First-principles data

- zinc blende boron arsenide, B-site Zn, 1E20 defects/cc, defect charge -1, free-carrier scattering off: PBEsol (partly with r2SCAN force constants) + T-matrix and Boltzmann transport (remark: the same calculation in r2SCAN missed its lab check on dopants that give free carriers) lattice thermal conductivity at 300 K with defect scattering from the mass difference only 266 W/(m K), phonon thermal conductivity at 300 K with defect-induced force-constant changes but no mass difference 205 W/(m K)